First-principles data

Q: What does r2SCAN-D4//ωB97X-D3(BJ) give for an intermediate minimum on the potential energy surface for the gas-phase ligand exchange Al(C2H5)F2 + Zn(C2H5)2 → Al(C2H5)2F + Zn(C2H5)F (singlet, with both the old and the new bonds) (remark: not checked against measurements)?
A: The ΔH(298 K) relative to separated reactants is -81.9 kJ/mol.

Task: estimate the PBE0-D3(BJ)//ωB97X-D3(BJ) result for the product complex for the gas-phase ligand-exchange reaction SiHCl(CH3)2 + Al(CH3)3 → SiH(CH3)3 + Al(CH3)2Cl (singlet) (remark: not checked against measurements).
Answer: ΔH(298 K) relative to separated reactants -109.0 kJ/mol

Task: estimate the PW6B95-D3(BJ)//ωB97X-D3(BJ) result for the product complex of the gas-phase ligand exchange AlH(CH3)2 + Al(N(CH3)2)3 → Al(N(CH3)2)(CH3)2 + AlH(N(CH3)2)2 (singlet) (remark: not checked against measurements).
Answer: ΔH(298 K) relative to separated reactants -242.7 kJ/mol

Q: What does PW6B95-D3(BJ)//ωB97X-D3(BJ) give for the pre-reaction complex of the gas-phase protolysis InF3 + (CH3)3CNH2 → In((CH3)3CNH)F2 + HF (singlet) (remark: not checked against measurements)?
A: The ΔH(298 K) relative to separated reactants is -161.2 kJ/mol.

Q: What does PW6B95-D3(BJ)//ωB97X-D3(BJ) give for the product complex of the gas-phase protolysis MoHCl3 + H2 → MoH2Cl2 + HCl (triplet) (remark: not checked against measurements)?
A: The ΔH(298 K) relative to separated reactants is 112.4 kJ/mol.

Q: What does ωB97M-V//ωB97X-D3(BJ) give for the reactant complex of the gas-phase ligand exchange SnCl2 + Si(CH3)3(N(CH3)2) → Sn(N(CH3)2)Cl + SiCl(CH3)3 (singlet) (remark: not checked against measurements)?
A: The ΔH(298 K) relative to separated reactants is -98.7 kJ/mol.

Q: What does ωB97M-V//ωB97X-D3(BJ) give for the product complex of the gas-phase abstraction Ni(tmeda)Cl2 + OH → Ni(CH3N(CH2)CH2CH2N(CH3)CH3)Cl2 + H2O (doublet; tmeda: tetramethylethylenediamine) (remark: not checked against measurements; spin-contaminated)?
A: The ΔH(298 K) relative to separated reactants is -173.5 kJ/mol.

Task: estimate the ωB97M-V//ωB97X-D3(BJ) result for the pre-reactive complex for gas-phase ligand exchange between Mo(CH2CHCH2)4 and Zn(C2H5)2 to form Mo(CH2CHCH2)3(C2H5) and Zn(CH2CHCH2)(C2H5) (singlet) (remark: not checked against measurements).
Answer: ΔH(298 K) relative to separated reactants -23.8 kJ/mol

Q: What does PBE0-D3(BJ)//ωB97X-D3(BJ) give for the reactant complex of the gas-phase abstraction Rh(C2H4)2(acac) + Br → Rh(CH3C(O)CHC(CH2)O)(C2H4)2 + HBr (doublet; acac: acetylacetonate) (remark: not checked against measurements)?
A: The ΔH(298 K) relative to separated reactants is -138.0 kJ/mol.